Crystal, Space group, Case, Theory, Remark, Result
O2 molecule at an interstitial site in amorphous InGaZnO with an In:Ga:Zn ratio of 5:1:3, -, -, DFT-r2SCAN, "a learned potential made the glass; not checked against measurements, and a related check on crystals missed; the sites that gave a value needn't be typical", standard deviation over sites beside voids of the effective correlation energy U 0.22 eV
amorphous hydrogenated silicon carbonitride (a-SiCN:H) containing 21 at.% hydrogen (Si46N32C26H28 model), -, "one Cl2 molecule, solute at rest in its lowest-energy site in one amorphous cell, centred 2.6 Å from the nearest atom of the solute-free host, minimum solute–host separation r(Cl–H) = 2.38 Å", r2SCAN+rVV10, "the glass is a bond-switching model; for the intact gas, which may also react with the glass", harmonic wavenumber of the guest with the glass held still (highest mode) 400 cm-1; harmonic wavenumber of the guest with the glass held still (2nd highest mode) 170 cm-1; harmonic wavenumber of the guest with the glass held still (3rd highest mode) 150 cm-1; harmonic wavenumber of the guest with the glass held still (4th highest mode) 100 cm-1; harmonic wavenumber of the guest with the glass held still (5th highest mode) 80 cm-1; harmonic wavenumber of the guest with the glass held still (6th highest mode) 60 cm-1
"InGaZnO4 (amorphous, low density, 5.24 g/cm³)", -, "O atom (bonded to 1 In and 2 Ga; 3.30 Å from the defect) at an O vacancy holding one H (charge -1; as H on metal; the missing O was bonded to 1 Ga and 2 Zn; nearest metals Zn at 1.3 Å, Zn at 1.6 Å, Ga at 1.7 Å, In at 3.1 Å and Zn at 3.5 Å)", LAK on r2SCAN geometries, "such values missed their lab check; a learned potential made the glass; metals trap two of the electrons, and in HSE06 such forms are almost never as stable as charge +1", quadrupole coupling C_Q of ¹⁷O 4.12 MHz
RuLaSi3, "I4mm, No. 107", at the r2SCAN equilibrium geometry, r2SCAN + SOC + Boltzmann transport with a constant mean free path, the same calculation in r2SCAN missed its lab check, apparent carrier density from the size of the mean Hall coefficient at 295 K 4.60 ×10²² cm⁻³; Hall mobility at 295 K per nm of mean free path 0.800 cm²/(V s)
the aqueous oxidation of the Si-Si bond of SiH(SiH3)2-SiH3 (a cluster model of silicon) by peracetic acid with HF, -, "3 further explicit waters, etchant at 1 mol/L, its parts already together, one-step oxidation", r2SCAN-D4/SMD//B3LYP-D4, this method missed its lab check; the change with temperature is unreliable, "log10 of the Eyring rate per bond in s⁻¹ (80 °C, 1 mol/L of preassociated etchant) -0.6"
oxidation of the Ge–Si bond in the SiGe cluster model Ge(SiH3)(OH)2-SiH3 by H2O2 in aqueous solution, -, "3 extra explicit H2O, [etchant] = 1 M, multistep oxidation, not the lowest path found", DLPNO-CCSD(T)/CBS//B3LYP-D4 plus ωB97M-V/SMD solvation, this method missed its lab check; ωB97M-V's barriers for Ge and SiGe are far above those from measured etch rates, Gibbs energy barrier at 25 °C (largest rise from the reactants or any minimum reached first) 98.7 kJ/mol
F-precovered Rh(111) (11.9 F per nm²) with adsorbed N2, -, slab cell with a surface area of 1.01 nm², rev-vdW-DF2, this method missed its lab check on clean surfaces, adsorption energy (negative if bound) -0.51 eV; change in adsorption energy from the clean surface (positive if weaker) 0.13 eV
O migration toward the Al/Sc-terminated (111) face of Al3Sc from just beneath it, -, "least strongly bound atom of the O adlayer (4.6 nm⁻², 4 per cell), from its lowest-energy site within 2.15 Å below the surface to its lowest-energy adsorption site, other adatoms remaining on the surface", r2SCAN+rVV10 + harmonic transition-state theory on rescaled rev-vdW-DF2 geometries and vibrations, not checked against measurements, log10 of the rate constant in s⁻¹ (200 °C) 11.5; log10 of the rate constant in s⁻¹ (300 °C) 11.8; log10 of the rate constant in s⁻¹ (400 °C) 11.9
Ru(0001) (clean surface), -, "reaction HfCl4 → HfCl3* + Cl* at a full inhibitor layer of trimethoxy(propyl)silane (bound by Si(nPr)(OMe)3 → SiC6H15O3* + ½ H2; 1.9 per nm²), in-plane cell area 1.57 nm², pressure of the gas 10 Pa", transition-state theory on optB88-vdW//r2SCAN+rVV10, "not checked against measurements; from a constrained structure, not a true saddle; the inhibitors move aside, over an unknown barrier; the top may be a constrained point on the way into the layer; with estimated vibrations", "log10 of the net rate per site in s⁻¹, ignoring competing reactions (150 °C) 0.0; log10 of the net rate per site in s⁻¹, ignoring competing reactions (250 °C) 0.1; log10 of the net rate per site in s⁻¹, ignoring competing reactions (350 °C) -0.4"
bare RuAl (110) substrate, -, "C atom (bonded to N and 3 C) of intact adsorbed tBuNH2, 1.00 nm⁻² coverage", RPBE ΔSCF on r2SCAN+rVV10 geometries, "its lab check passed, but had no case like this; the hole is probably overscreened in this small cell", "core-level C 1s binding energy (from the Fermi level, calibrated to one measured line) 286.55 eV"
amorphous Si3N4 with 4.3 NH2 and 4.3 NH per nm², -, "MoCl5 adsorbed on a full inhibitor layer of butanoic acid (bound by nPrCOOH + NH2* → C4H7O2* + NH3; 4.3 per nm²), less one molecule per cell,, 1.16 nm² cell", rev-vdW-DF2//r2SCAN+rVV10, not checked against measurements; one patch of a glass that a learned potential made; the slab has a lower form, molecular adsorption energy (negative if bound) -0.84 eV
polar orthorhombic (Pca21) HfO2 with Sr on 3.12% of the cation sites and compensating vacancies on 1.56% of the O sites, -, "clamped to the polar phase's (001) plane at +3% biaxial strain, in its own lowest orientation, one quasi-random Hf31SrO63 cell", DFT (LDA), not checked against measurements, shortest edge of the pseudocubic cell 4.887 Å; middle edge of the pseudocubic cell 5.132 Å; longest edge of the pseudocubic cell 5.349 Å
zirconium mononitride, "Fm-3m, No. 225", "suspended 0.61 nm diameter [110]-oriented nanowire, 8 atoms per unit cell, composition Zr4N4", DFT-r2SCAN, -, share of the bulk's bonds lost in the ideal cut (bonds of up to 2.75 Å) 33 %; share of undercoordinated atoms in the ideal cut 100 %
isolated neutral N–N atom pair, -, "lowest state found, E(AB) − E(A) − E(B)", scalar-relativistic MP2, not checked against measurements, interaction energy (0.25 Å apart) 760.8 eV; interaction energy (0.35 Å apart) 374.4 eV; interaction energy (0.4 Å apart) 274.4 eV; interaction energy (0.45 Å apart) 197.3 eV; interaction energy (0.5 Å apart) 138.7 eV; interaction energy (0.6 Å apart) 63.53 eV
substitutional N on the O site in amorphous In-Ga-O (In:Ga = 2:1), -, "at an O position whose bonds to In were 2.14, 2.16, 2.20 and 2.38 Å long before the defect was created", HISS, "a learned potential made the glass; not checked against measurements, and a related check on crystals missed; a single hole may be bound too weakly; one site in one model", transition level below conduction band (+1/0) 0.74 eV; transition level below conduction band (0/-1) 1.30 eV; transition level above valence band (+1/0) 2.64 eV; transition level above valence band (0/-1) 2.08 eV
diamond cubic silicon, -, "germanium interstitial (Ge_{i}), charge +1, spin 1/2, about C3v symmetry, nucleus: Si with 4 Si at 2.38 to 2.40 Å and 1 Ge at 2.71 Å, 2.71 Å from the atom with the most spin", r2SCAN on HSE06 geometries, this charge is never the stable one; probably depends on the cell's size; the isotropic part lacks core polarization, isotropic ²⁹Si hyperfine coupling a -127 MHz; axial ²⁹Si hyperfine coupling b (A∥ = a + 2b) 1.34 MHz
gas-phase ion-pair formation e⁻ + SiI(OMe) → SiI⁺ + OCH3⁻ + e⁻, -, -, B2GP-PLYP-D3(BJ)//ωB97X-D3(BJ), not checked against measurements, thermochemical threshold energy at 0 K 10.32 eV
Ta(NH)Br* → TaNBr* + H* on the N-terminated ε-TaN(10-11) surface, -, -, r2SCAN+rVV10//rev-vdW-DF2, this method puts whole depositions too far uphill, reaction energy (each species adsorbed separately) -0.69 eV
"o-ZrO2 (Pca2₁, polar) with 4.69% of O sites vacant and uncompensated", -, "supercell of Zr32O61, σ_ij = 0 for all components", DFT-HSE06, not checked against measurements, Hill bulk modulus 198 GPa; Hill shear modulus 105 GPa
gas-phase reaction Al(CH3)ClF → AlCl + CH3F, -, -, r2SCAN-D4//PBE0-D3(BJ), not checked against measurements, reaction enthalpy at 298 K 361.8 kJ/mol
"substrate-free Hf0.5Zr0.5O2 film 6 cation layers thick, cut parallel to the (110) plane of the tetragonal P42/nmc crystal", -, "cations ordered in alternating Hf and Zr planes, 3 H2O added to each face of the 26 Å² surface cell, Miller indices for a 3.6 × 3.6 × 5.2 Å cell", one-shot HSE06 on r2SCAN+rVV10 orbitals and geometries, this method missed its lab check; some molecules are loosely bound and turn easily; sensitive to the arrangement of H; the k-mesh can miss a band edge, "ionisation energy (from the bulk band edge, face with the higher vacuum level) 7.07 eV; ionisation energy (from the bulk band edge, face with the lower vacuum level) 6.76 eV"
HfO2 on Ge(001), -, Hf atom (bonded to 7 O at 2.03 to 2.20 Å; 5.4 Å into the amorphous HfO2 from the interface) in a stack, DFT-HSE06, one small model of the interface, intrinsic-atomic-orbital (IAO) charge of Hf (ground state) 1.51 e
amorphous SiO2 with 4.1 OH per nm², -, "reaction O-[C5H15N2Si]* + MoO2Cl2 → O-MoOCl2(O[C5H15N2Si])* at a full inhibitor layer of tris(dimethylamino)(methyl)silane (bound by SiMe(NMe2)3 + H* → SiC5H15N2* + C2H7N; 1.4 per nm²), 1.45 nm² cell", optB88-vdW//r2SCAN+rVV10, not checked against measurements; a higher saddle may lie on the way; an unconfirmed saddle; one patch of a glass that a learned potential made; other bonds change too; the slab has a lower form, transition-state energy (relative to the separated reactants) -0.11 eV; activation barrier (from the adsorbed state) 0.61 eV
gaseous SiH3I, -, name: iodosilane, ωB97M-V//ωB97X-D3(BJ), not checked against measurements, adiabatic electron affinity 0.33 eV; anion vertical detachment energy 2.00 eV